TiIn₃ [I4/mmm] | AM05 | ΔHf -0.10 eV/atom
Cu₂AuZn₃ [P4/mmm] | optB88-vdW | ΔHf -0.20 eV/atom
TiPt3 [I4/mmm] | HSE06 | ΔHf -0.96 eV/atom
Ag₂Ga₂SSe₃ [C2] | optPBE-vdW | ΔHf -0.48 eV/atom